Relaxed structures from a DFT study of an extra B atom in amorphous Ta36Si14N50

They can include metastable forms, forms that only their symmetry keeps from distorting, and reference structures, such as a clean host or a free molecule. Many lattices were held, and may come from another functional. Learned potentials proposed many of the starting structures, and made any amorphous part.

A cell of the glass with one added B atom (1 B, 56 N, 16 Si and 40 Ta atoms), relaxed in r2SCAN:
113
Lattice="10.9999 0.1486 -0.1137 0.1466 11.0751 -0.1838 -0.1111 -0.1854 11.3589" pbc="T T T"
N 8.208 6.194 0.015
N 4.992 2.086 0.082
Si 10.203 2.667 0.059
N 9.571 9.798 0.165
N 7.536 0.731 0.308
N 4.512 5.197 0.298
N 0.908 2.646 0.403
Si 2.134 3.874 0.374
N 1.599 5.491 0.528
Ta 0.543 8.933 0.585
Ta 5.763 9.066 0.628
Ta 8.733 8.028 0.695
N 2.764 0.497 0.967
Si 6.186 1.344 1.089
Ta 8.168 4.287 1.095
Ta 3.438 6.86 1.111
Ta 9.512 0.405 1.501
N 9.303 2.518 1.545
N 4.072 8.704 1.589
Ta 5.026 4.027 1.767
N 5.606 11.049 1.797
N 2.968 3.451 1.885
N 6.607 5.424 1.864
N 1.653 7.833 1.873
N 9.688 5.011 2.001
N 7.279 8.7 2.001
N 6.656 2.712 2.099
Ta 0.229 6.178 2.099
Ta 1.641 1.942 2.343
N 9.837 7.817 2.355
Ta 3.705 10.417 2.44
N 8.047 0.411 2.92
Si 0.528 10.473 2.886
Ta 10.278 3.444 3.162
Ta 6.866 6.989 3.16
N 1.878 0.226 3.437
Si 4.421 5.993 3.386
Ta 6.638 10.22 3.476
Si 7.318 1.953 3.569
Ta 2.39 4.396 3.786
Ta 2.142 7.253 3.837
N 1.095 2.71 4.112
N 5.957 8.39 4.235
N 2.924 9.115 4.187
N 4.743 10.725 4.244
N 8.835 2.426 4.395
Ta 9.96 8.013 4.391
N 0.105 9.722 4.437
Ta 9.285 0.056 4.505
N 3.888 2.223 4.6
Si 0.173 5.582 4.606
N 8.132 6.697 4.676
N 8.374 9.545 4.687
Ta 2.853 0.539 5.309
Ta 5.618 1.271 5.326
Si 6.056 4.03 5.463
Ta 4.432 8.858 5.568
Ta 4.069 5.98 5.791
Ta 1.456 9.075 5.839
Ta 0.835 3.451 6.005
N 2.564 4.613 6.032
Ta 7.355 8.178 5.959
Si 8.732 2.374 6.194
N 2.634 7.436 6.173
Ta 9.206 5.662 6.267
N 6.079 10.208 6.342
N 9.714 0.856 6.377
Ta 3.872 3.102 6.472
N 7.352 4.499 6.547
N 2.023 1.826 6.593
N 9.858 3.652 6.617
N 5.504 7.268 6.601
N 3.233 10.261 6.695
Ta 7.827 11.027 6.971
Ta 1.331 6.021 7.258
Ta 9.85 8.446 7.417
N 8.055 7.048 7.525
N 0.639 9.737 7.577
N 10.449 6.54 7.73
Si 10.55 0.272 7.823
Ta 6.579 2.614 7.772
Ta 6.324 5.783 7.834
Ta 4.763 0.293 7.877
N 1.082 3.941 8.096
N 9.354 10.422 8.24
N 4.508 2.395 8.357
Ta 10.333 3.37 8.562
Ta 2.322 2.378 8.664
Ta 2.363 9.778 8.736
N 6.743 0.575 8.781
N 0.296 1.385 8.879
N 3.657 8.29 8.996
N 4.776 5.7 9.242
N 1.797 6.296 9.233
Si 5.096 9.259 9.184
Ta 8.875 6.356 9.372
N 2.903 0.529 9.575
Si 7.559 3.966 9.639
Si 3.418 6.769 9.768
Si 7.122 8.304 9.806
N 10.409 4.919 9.891
Ta 4.85 3.695 10.047
Ta 8.386 10.733 10.073
N 2.833 3.393 10.272
N 1.353 9.363 10.355
B 9.378 4.005 10.512
Si 0.656 5.889 10.481
N 4.906 10.184 10.657
N 9.964 0.821 10.886
Ta 1 0.36 10.99
N 10.554 7.21 11.024
Si 3.851 0.535 11.084
Ta 6.103 6.109 11.064
